DFT (r2SCAN) predicts that InAl₃Cu₄La₃ (R3m) (remark: doubtful: it includes the strain energy of another functional's geometry) has an energy of mixing ΔE_mix (reference states: La₃Cu₄Al₄ and La₃Cu₄In₄, both in space group I-43m) of 2.704 meV per atom.